formula  symmetry  method  remark  formation energy [eV/atom]
InPt2F8  C2/m, no. 12  r²SCAN  doubtful: it includes the strain energy of another functional's geometry  -1.8
BaCaSn2O6  Imm2  r2SCAN+D3(BJ)  -  -2.5
Sn2TiWS8  C2/m, no. 12  PBEsol  -  -0.6
CoHfGe2Si2  R3m, no. 160  AM05  -  -0.4
TiScY  I4mm, no. 107  rVV10  doubtful: it includes the strain energy of another functional's geometry  0.2
ZnCd5Se2S2Te2  Cm, no. 8  PBEsol  -  -0.5
Mg4Ca2Eu3Ba3  I4/mmm, no. 139  PBEsol  not the ground state  0.0
CaNbB4  P6/mmm  r²SCAN  -  -0.6
Ga6N2P2BiSb  P1, no. 1  PET-OMat-S (machine-learned potential)  -  -0.1
SnCu2  Fd-3m, no. 227  rMS-RPBEl  -  0.0
PdCoTi4  Cmmm, no. 65  RPA@r2SCAN  -  -0.3
GaVO2  R-3m, no. 166  WC  doubtful: it includes the strain energy of another functional's geometry  -1.8
FeCuSb  P4/nmm, no. 129  r2SCAN-L  doubtful: it includes the strain energy of another functional's geometry  0.0
RbKSe  F-43m, no. 216  SevenNet-0 (machine-learned potential)  -  -1.1
AgNiBa2As2  P-6m2, no. 187  r2SCAN+rVV10  -  -0.8
YCa2S3  P-3m1, no. 164  LDA  -  -2.3